Calculated properties

Sn<sub>2</sub>Cd<sub>2</sub>AsP<sub>3</sub> (Fmm2, orthorhombic) by r2SCAN meta-GGA -> mean P–neighbor distance (4 nearest neighbors) 2.552 Å
Ga<sub>4</sub>In<sub>6</sub>As<sub>3</sub>P<sub>5</sub>Sb<sub>2</sub> (Cm, monoclinic) by r2SCAN meta-GGA -> mean P–neighbor distance (4 nearest neighbors) 2.497 Å, mean As–neighbor distance (4 nearest neighbors) 2.581 Å
Cd<sub>4</sub>Ge<sub>4</sub>As<sub>3</sub>P<sub>5</sub> (Cm, monoclinic) by DFT (PBEsol) -> mean P–neighbor distance (4 nearest neighbors) 2.453 Å, mean As–neighbor distance (4 nearest neighbors) 2.558 Å
GaAl3P2Sb2 (Cm) by HSE06 hybrid DFT -> mean P–neighbor distance (4 nearest neighbors) 2.443 Å
AlGa<sub>3</sub>P<sub>3</sub>As (Pm, monoclinic) by r2SCAN meta-GGA -> mean P–neighbor distance (4 nearest neighbors) 2.370 Å
ordered Mo<sub>2</sub>As<sub>2.5</sub>P<sub>0.5</sub> (Cm, monoclinic) by r2SCAN meta-GGA -> mean P–neighbor distance (4 nearest neighbors) 2.459 Å, mean As–neighbor distance (4 nearest neighbors) 2.539 Å
Mo<sub>2</sub>AsP<sub>2</sub> (Cm, monoclinic) by r2SCAN meta-GGA -> mean P–neighbor distance (4 nearest neighbors) 2.449 Å, mean As–neighbor distance (4 nearest neighbors) 2.534 Å
TaCsAsPO<sub>8</sub> (Cm, monoclinic) by HSE06 hybrid DFT -> mean P–neighbor distance (4 nearest neighbors) 1.534 Å, mean As–neighbor distance (4 nearest neighbors) 1.681 Å